Calculated properties

Calculations on cluster of 6 Mn atoms on Mo(110) (energetically best mounded or standing shape) with r²SCAN+rVV10 yield a shortest Mn-Mn internuclear distance in the cluster of 2.49 Å, a shortest distance to a surface Mo atom of 2.54 Å, an overall charge state of the cluster from Bader charge analysis of 0.72 e, a net spin magnetization of the cluster by Hirshfeld partitioning of 7.6 μB and a binding energy of the cluster to the surface, relative to the free cluster in the same frozen geometry (positive if bound) of 13.58 eV.
With r²SCAN+rVV10, we obtain for a 3-atom Mn cluster on monolayer 1T-HfS2 (lowest flat-lying form) (remark: its magnetic state differs between methods; the flat form isn't level) a shortest Mn-Mn internuclear distance in the cluster of 2.62 Å, a shortest distance to a surface S atom of 2.25 Å, an overall charge state of the cluster from Bader charge analysis of 2.05 e, a net spin magnetization of the cluster by Hirshfeld partitioning of 3.3 μB and a binding energy of the cluster to the surface, relative to the free cluster in the same frozen geometry (positive if bound) of 4.71 eV.
With PBEsol, we obtain for cluster of 5 Mn atoms on Ti(0001) (minimum-energy surface-parallel geometry) (remark: the program warned about an electronic state; the slab's magnetism may be an artefact) a shortest Mn-Mn internuclear distance in the cluster of 2.42 Å, a shortest distance to a surface Ti atom of 2.33 Å, a net spin magnetization of the cluster by Hirshfeld partitioning of 0.0 μB and a binding energy of the cluster to the surface, relative to the free cluster in the same frozen geometry (positive if bound) of 13.54 eV.
With PBEsol, we obtain for manganese cluster (n = 5) on a bare theta-phase TaN(0001) substrate with an tantalum-terminated surface (energetically best mounded or standing shape) (remark: the heaped form may be barely stable, or a saddle) a shortest Mn-Mn internuclear distance in the cluster of 2.21 Å, a shortest distance to a surface Ta atom of 2.39 Å, an overall charge state of the cluster from Bader charge analysis of -0.75 e, a net spin magnetization of the cluster by Hirshfeld partitioning of 1.2 μB and a binding energy of the cluster to the surface, relative to the free cluster in the same frozen geometry (positive if bound) of 11.82 eV.
Calculations on Mn_5 cluster on uncovered β-Si₃N₄(0001) (minimum-energy surface-parallel geometry) with r²SCAN+rVV10 (remark: the surface is metastable, as it has a lower form) yield a shortest Mn-Mn internuclear distance in the cluster of 2.73 Å, a shortest distance to a surface N atom of 1.94 Å, an overall charge state of the cluster from Bader charge analysis of 3.83 e, a net spin magnetization of the cluster by Hirshfeld partitioning of 4.7 μB and a binding energy of the cluster to the surface, relative to the free cluster in the same frozen geometry (positive if bound) of 16.60 eV.
Calculations on a 3-atom Mn cluster on a free monolayer of MoS2, with one top S in 16 missing (lowest heaped or upright form) with r²SCAN+rVV10 yield a shortest Mn-Mn internuclear distance in the cluster of 2.44 Å, a shortest distance to a surface S atom of 2.37 Å, an overall charge state of the cluster from Bader charge analysis of 1.22 e, a net spin magnetization of the cluster by Hirshfeld partitioning of 4.0 μB and a binding energy of the cluster to the surface, relative to the free cluster in the same frozen geometry (positive if bound) of 5.11 eV.
With r²SCAN+rVV10, we obtain for Mn_6/m-HfO₂(1̄11) with 2.3 terminal OH/nm² and 2.3 bridging OH/nm² (minimum-energy surface-parallel geometry) (remark: the flat form isn't level) a shortest Mn-Mn internuclear distance in the cluster of 2.62 Å, a shortest distance to a surface O atom of 2.05 Å, an overall charge state of the cluster from Bader charge analysis of 1.49 e, a net spin magnetization of the cluster by Hirshfeld partitioning of 1.2 μB and a binding energy of the cluster to the surface, relative to the free cluster in the same frozen geometry (positive if bound) of 5.62 eV.